Computed values

Q: What does GGA-PBEsol give for the band of the Si-O stretch of OH bonded to Si (mixed with the bend of OH bonded to Si; motion of the slab's own bonds; the lower in wavenumber of 2 such; 2 modes per cell) at the reacting site before the step O-SiMe3* + ZrCp(NMe2)3 → O-Zr(C5H5)(NMe2)2* + SiMe3(NMe2) (earlier: SiMe3(NMe2) binds at O-H and loses NMe2 as HNMe2) on SiO2(101) (α-cristobalite, 4.9 single silanols/nm²) (1.6 nm² per periodic cell) (remark: not checked against measurements)?
A: The I_IR per cell (E ⊥ surface) is 160 km/mol.